{"compound": "B5N8Sc3", "space_group": "No. 5", "method": "PET-OMat-S (machine-learned potential)", "volume [Å³/atom]": 10.2}
{"compound": "Cu2GaO4Sc", "space_group": "No. 10", "method": "vdW-DF-C09", "energy of formation [eV/atom]": -1.97}